Computed values

[HSE06] substitutional Zn on an Hf site near the amorphous HfO2/amorphous InGa3Zn2O8 interface, 2.5 Å into the amorphous HfO2 from interface 2, at a site bonded to 6 O (remark: one site in one model; this method missed its lab check): A_iso(17O) of the atom with the highest spin population, q = +1 = -50.6 MHz
[HSE06] interstitial H atom in the vicinity of the a-HfO2/a-SiO2 interface, 4.0 Å into the amorphous HfO2 from interface 1, bonded to 1 O at charge +2, bonded to 3 Hf at charge -1 (remark: one site in one model; this method missed its lab check): A_iso(17O) of the atom with the highest spin population, q = +2 = -49.2 MHz